Simulation summary

Within DFT-r2SCAN, Rh2BiSb (space group P-6m2) is found to have a mean atomic volume of 20 Å³ per atom.
Within r2SCAN+rVV10, for the best-conducting or the mean polarisation, Ti2Si2N5 (space group P-3m1) is found to have a threshold energy for interband transitions to give ε″ = 1 (most conductive or averaged polarisation) of 1.06 eV and a first plasmon energy Ep (best-conducting or mean polarisation) of 1.26 eV.
Within r2SCAN, for the best-conducting or the mean polarisation, CaGeB (space group P-6m2) (remark: above a zero of ε1 at 1.45 eV that is too damped to count) is found to have a first plasmon energy Ep (best-conducting or mean polarisation) of 15.34 eV.
Mn2AuZn (space group Fm-3m) was studied in DFT-r2SCAN, where its transport spin polarization (negative if minority spins dominate) equals 0.0 %, its ωp,min over all directions equals 5.67 eV, its maximum directional plasma frequency ωp,max equals 5.67 eV, its resistivity–mean free path product equals 9.6 10⁻¹⁶ Ω m², its minimum ρλ over the transport axes equals 9.6 10⁻¹⁶ Ω m² and its (ρλ)_max (worst axis) equals 9.6 10⁻¹⁶ Ω m².
In the lab, Ca2Si (PbCl2 type, Pnma) shows a density of 2.17 g/cm³. dicalcium silicide (space group Fm-3m) was studied in DFT-r2SCAN, where its calculated density equals 1.96 g/cc, its decomposition energy (negative if stable) equals -43 meV/atom and its cohesion energy equals 3.49 eV per atom.
Hg2Mo2O7 (space group P-1) was studied in r2SCAN with independent particles and HSE06's gap, at 589 nm, where its birefringence Δn at 589 nm for a photon energy below the direct gap equals 0.417 and its index of refraction at λ = 589 nm (if hν is below the direct bandgap) equals 2.26.
TlAgHgTe2 (space group Pnma) was studied in DFT-r2SCAN, where its formation energy equals -0.2 eV per atom.
ordered Na0.25Li0.75BO2 (space group P1) was studied in DFT-r2SCAN, where its formation energy equals -2.5 eV per atom.
Within a constant relaxation time in r2SCAN with spin-orbit coupling, Sr2CaMgSn2 (space group P-4m2) (temperature: 600, doping: 20) is found to have a constant-relaxation-time thermoelectric power for 10²⁰ electrons/cm³ at 600 K of -222 μV/K and a p-type Seebeck coefficient S (CRTA, p = 10²⁰ cm⁻³, T = 600 K) of 186 μV/K.
Ra2LaI2Br5 (space group P21/m) was studied in r2SCAN+rVV10, where its minimum optical vibrational frequency equals 24 cm-1 and its highest vibrational frequency equals 155 cm-1.
MgGa2Te4 (space group I-4) was studied in DFT-r2SCAN, where its static dielectric constant equals 10.
Within r2SCAN+rVV10, Zr4CoP (space group P4/mcc) is found to have a formation energy of -0.6 eV per atom.